Q: What does RPBE//rev-vdW-DF2 give for CH₃C-covered Al-terminated Ni₂Al₃(10-11) (surface cell area 1.21 nm²) (remark: not checked against measurements)?
A: The average formation energy per adsorbate at a coverage of 0.8 nm⁻², relative to gas-phase CH₄ and H₂ is 1.52 eV, the average formation energy per adsorbate at a coverage of 4.1 nm⁻², relative to gas-phase CH₄ and H₂ is 1.71 eV, the average formation energy per adsorbate at a coverage of 5.0 nm⁻², relative to gas-phase CH₄ and H₂ is 2.01 eV, the average formation energy per adsorbate at a coverage of 5.8 nm⁻², relative to gas-phase CH₄ and H₂ is 2.21 eV and the average formation energy per adsorbate at a coverage of 8.3 nm⁻², relative to gas-phase CH₄ and H₂ is 2.75 eV.

Q: What does optB88-vdW//rev-vdW-DF2 give for an adlayer of atomic I on Al/Ru-terminated RuAl(110) (1.01 nm² cell) (remark: not checked against measurements)?
A: The mean reaction energy per adsorbate for forming the adlayer from I2(g), at 6.9 nm⁻² is -1.79 eV, the mean reaction energy per adsorbate for forming the adlayer from I2(g), at 7.9 nm⁻² is -1.64 eV and the mean reaction energy per adsorbate for forming the adlayer from I2(g), at 8.9 nm⁻² is -1.33 eV.

Task: estimate the r²SCAN+rVV10//rev-vdW-DF2 result for an adlayer of ZrCp on Al-terminated D023-ZrAl3(110) (surface cell area 2.45 nm²) (remark: not checked against measurements).
Answer: average formation energy per adsorbate with respect to solid Zr, CH₄ gas and H₂ gas, 0.4 adsorbates/nm² 3.96 eV, average formation energy per adsorbate with respect to solid Zr, CH₄ gas and H₂ gas, 0.8 adsorbates/nm² 3.94 eV, average formation energy per adsorbate with respect to solid Zr, CH₄ gas and H₂ gas, 1.6 adsorbates/nm² 3.95 eV, average formation energy per adsorbate with respect to solid Zr, CH₄ gas and H₂ gas, 2.0 adsorbates/nm² 3.96 eV, average formation energy per adsorbate with respect to solid Zr, CH₄ gas and H₂ gas, 2.9 adsorbates/nm² 4.09 eV and average formation energy per adsorbate with respect to solid Zr, CH₄ gas and H₂ gas, 3.3 adsorbates/nm² 4.23 eV

Task: estimate the RPBE//rev-vdW-DF2 result for atomic carbon adsorbed as a layer on Rh(100) (surface cell area 1.16 nm²).
Answer: average formation energy per adsorbate at a coverage of 12.0 nm⁻², relative to gas-phase CH₄ and H₂ 1.64 eV

Task: estimate the optB88-vdW//rev-vdW-DF2 result for an adlayer of atomic O on Al/Cu-terminated η2-CuAl(001) (axes b < c < a) (1.23 nm² cell) (remark: not checked against measurements; the surface itself rearranges; at best metastable in rev-vdW-DF2; may be far too high, as forms that rebuild the surface were set aside).
Answer: mean reaction energy per adsorbate for forming the adlayer from O₂(g), at 10.6 nm⁻² -4.04 eV

Task: estimate the rev-vdW-DF2 result for CHC* on Al/Cu-terminated θ-CuAl₂(101) (surface cell area 1.41 nm²) (remark: not checked against measurements; the surface itself rearranges).
Answer: average formation energy per adsorbate at a coverage of 5.7 nm⁻², relative to gas-phase CH₄ and H₂ 3.28 eV, average formation energy per adsorbate at a coverage of 8.5 nm⁻², relative to gas-phase CH₄ and H₂ 3.55 eV and average formation energy per adsorbate at a coverage of 12.8 nm⁻², relative to gas-phase CH₄ and H₂ 3.83 eV

Task: estimate the r²SCAN+rVV10//rev-vdW-DF2 result for SiF adsorbed on Si/Ti-terminated Ti₅Si₃(0001) (surface cell area 1.44 nm²) (remark: not checked against measurements; run without spin, with rev-vdW-DF2's change with spin added; the program warned about an electronic state).
Answer: adlayer energy of formation normalized per adsorbate, 0.7 adsorbates per nm², reference gases HF, SiH₄ and H₂ -1.83 eV, adlayer energy of formation normalized per adsorbate, 4.2 adsorbates per nm², reference gases HF, SiH₄ and H₂ -2.06 eV, adlayer energy of formation normalized per adsorbate, 5.6 adsorbates per nm², reference gases HF, SiH₄ and H₂ -1.95 eV, adlayer energy of formation normalized per adsorbate, 6.3 adsorbates per nm², reference gases HF, SiH₄ and H₂ -1.91 eV and adlayer energy of formation normalized per adsorbate, 8.3 adsorbates per nm², reference gases HF, SiH₄ and H₂ -1.65 eV

Q: What does rev-vdW-DF2 give for an adlayer of CN on Ir(100) (1.19 nm² cell) (remark: lies above a mixture of thinner and denser layers in rev-vdW-DF2)?
A: The adlayer energy of formation normalized per adsorbate, 10.9 adsorbates per nm², reference gases CH₄, NH₃ and H₂ is 2.65 eV.